Crystal & System & Theory & Remark & Result \\
\hline
ZrF$_2$* → ZrF* + F* step on ZrSi$_2$(021) with Si termination and axes c < a < b & - & harmonic transition-state theory on r2SCAN+rVV10//rev-vdW-DF2 & the same calculation in rev-vdW-DF2 missed its lab check on barriers & log10 k$_f$(200 °C) in s⁻¹ 3.3; log10 k$_f$(300 °C) in s⁻¹ 5.0; log10 k$_f$(400 °C) in s⁻¹ 6.1; base-10 logarithm of the per-site reverse rate constant in s⁻¹ at 300 °C and unit coverages 7.0 \\
elementary step Co(CO)$_3$(NO)* → Co(CO)$_3$* + NO* over the Al/Co termination of CoAl(110) after deposition of 14.3 Al atoms per nm² & 0.91 nm² cell & harmonic transition-state theory on optB88-vdW//rev-vdW-DF2 & the same calculation in rev-vdW-DF2 missed its lab check on clean surfaces' barriers; the surface itself rearranges; the layer rearranges into a lower form than its reference; an adsorbed state may be short-lived; only an estimate, as no saddle converged; may be too fast, as any rise to the separated fragments isn't counted & log10 k$_f$(200 °C) in s⁻¹ 10.0; log10 k$_f$(300 °C) in s⁻¹ 10.5; log10 k$_f$(400 °C) in s⁻¹ 10.9 \\
reaction Ni(CH2CHCH2)(Cp)* → Ni(cyclo[CCHCHCHCH])(CH2CHCH2)* + H* on Ni/Si-terminated NiSi(111) precovered with 5.2 Cl per nm² & 1.16 nm² cell & harmonic transition-state theory on r2SCAN+rVV10//rev-vdW-DF2 & the same calculation in rev-vdW-DF2 missed its lab check on clean surfaces' barriers; the layer rearranges into a higher form than its reference, and a lower one may exist; the search may have missed a lower arrangement of the layer; may be too fast, as any rise to the separated fragments isn't counted & log10 k$_f$(200 °C) in s⁻¹ 1.3; log10 k$_f$(300 °C) in s⁻¹ 3.1; log10 k$_f$(400 °C) in s⁻¹ 4.4; log10 of the reactive uptake coefficient at 300 °C, excluding site blocking by the layer -7.9 \\
the reaction TiCp2* + H* → Ti(Cp)* + CpH* on Si/Ti-terminated C54-TiSi2(131) (axes a < b < c) & - & harmonic transition-state theory on r2SCAN+rVV10//rev-vdW-DF2 & the same calculation in rev-vdW-DF2 missed its lab check on barriers; an adsorbate's ring lies on the surface, and has nearly left its metal; only an estimate, as no saddle converged & log10 of the forward reaction rate per site in s⁻¹ at unit coverages and 200 °C -8.6; log10 of the forward reaction rate per site in s⁻¹ at unit coverages and 300 °C -4.7; log10 of the forward reaction rate per site in s⁻¹ at unit coverages and 400 °C -1.9 \\
reaction Al(Me-amd)Cl* → Al(Me-amd)* + Cl* on Al/Cu-terminated θ-CuAl2(101) & Me-amd: N,N'-dimethylacetamidinate & harmonic transition-state theory on r2SCAN+rVV10//rev-vdW-DF2 & the same calculation in rev-vdW-DF2 missed its lab check on barriers & log10 k$_f$(200 °C) in s⁻¹ 9.6; log10 k$_f$(300 °C) in s⁻¹ 10.4; log10 k$_f$(400 °C) in s⁻¹ 10.9; base-10 logarithm of the per-site reverse rate constant in s⁻¹ at 300 °C and unit coverages 11.0 \\
reaction HfCpCl3* + H* → HfCpCl2* + HCl* on Si-terminated HfSi(210) (axes b < c < a) & - & harmonic transition-state theory on r2SCAN+rVV10//rev-vdW-DF2 & the same calculation in rev-vdW-DF2 missed its lab check on barriers; a reactant or product has no intact minimum & log10 of the forward reaction rate per site in s⁻¹ at unit coverages and 200 °C -7.8; log10 of the forward reaction rate per site in s⁻¹ at unit coverages and 300 °C -4.0; log10 of the forward reaction rate per site in s⁻¹ at unit coverages and 400 °C -1.3 \\
SiCl$_2$I* dissociation into SiClI* + Cl* on ScSi(010) (Sc/Si termination, c < a < b setting) & - & harmonic transition-state theory on r2SCAN+rVV10//rev-vdW-DF2 & the same calculation in rev-vdW-DF2 missed its lab check on barriers & log10 k$_f$(200 °C) in s⁻¹ 11.2; log10 k$_f$(300 °C) in s⁻¹ 11.5; log10 k$_f$(400 °C) in s⁻¹ 11.7; base-10 logarithm of the per-site reverse rate constant in s⁻¹ at 300 °C and unit coverages 2.6 \\
the reaction CH2CC* → CHCC* + H* on Al/Cu-terminated η2-CuAl(001) (axes b < c < a) & - & harmonic transition-state theory on r2SCAN+rVV10//rev-vdW-DF2 & the same calculation in rev-vdW-DF2 missed its lab check on barriers & log10 k$_f$(200 °C) in s⁻¹ 0.6; log10 k$_f$(300 °C) in s⁻¹ 2.8; log10 k$_f$(400 °C) in s⁻¹ 4.4; base-10 logarithm of the per-site reverse rate constant in s⁻¹ at 300 °C and unit coverages 7.0 \\
reaction Rh(cyclo[CH2CH2CHCHCH2CHCHCH])(EtCp)* → Rh(EtCp)* + cyclo[CH2CH2CHCHCH2CHCHCH]* on Rh(100) & - & harmonic transition-state theory on optB88-vdW//rev-vdW-DF2 & the same calculation in rev-vdW-DF2 missed its lab check on barriers; a bond is so stretched that an adsorbate may be little more than its pieces; close to its periodic image, so may depend on the cell's size; the barrier may be far too high, as the path may not begin at the reactant's lowest pose; the path may not begin at the reactant's pose; DFT didn't follow the whole path; the saddle is mainly another motion than the bond's breaking & log10 k$_f$(200 °C) in s⁻¹ 5.5; log10 k$_f$(300 °C) in s⁻¹ 6.6; log10 k$_f$(400 °C) in s⁻¹ 7.4 \\
decomposition of chemisorbed or physisorbed SiI$_3$N(CH$_3$)$_2$ to surface-bound SiI$_2$N(CH$_3$)$_2$ and I on Si/Ti-terminated Ti$_5$Si$_3$(0001) & - & harmonic transition-state theory on RPBE//rev-vdW-DF2 & the program warned about an electronic state; it probably has a faster way to split; the saddle is mainly another motion than the bond's breaking & log10 k$_f$(200 °C) in s⁻¹ 11.5; log10 k$_f$(300 °C) in s⁻¹ 11.7; log10 k$_f$(400 °C) in s⁻¹ 11.8; base-10 logarithm of the per-site reverse rate constant in s⁻¹ at 300 °C and unit coverages -19.0; log₁₀ of the surface reaction probability per collision from the gas phase at 300 °C -6.4 \\
surface reaction HCOOH* → COOH* + H* over Ru(0001) at a chd coverage of 1.9 per nm² & 1.59 nm² cell, chd: 1,3-cyclohexadiene & harmonic transition-state theory on RPBE//rev-vdW-DF2 & - & log10 k$_f$(200 °C) in s⁻¹ 8.4; log10 k$_f$(300 °C) in s⁻¹ 9.1; log10 k$_f$(400 °C) in s⁻¹ 9.6; base-10 logarithm of the per-site reverse rate constant in s⁻¹ at 300 °C and unit coverages 2.8 \\
MoO$_2$F$_2$* → MoO$_2$F* + F* on Mo(110) already carrying 3.6 × 10¹⁴ C$_2$H$_5$/cm² & 1.12 nm² cell & harmonic transition-state theory on rev-vdW-DF2 & this method missed its lab check on clean surfaces' barriers; may be too fast, as any rise to the separated fragments isn't counted & log10 k$_f$(200 °C) in s⁻¹ 7.7; log10 k$_f$(300 °C) in s⁻¹ 8.6; log10 k$_f$(400 °C) in s⁻¹ 9.3; log10 of the reactive uptake coefficient at 300 °C, excluding site blocking by the layer 0.0 \\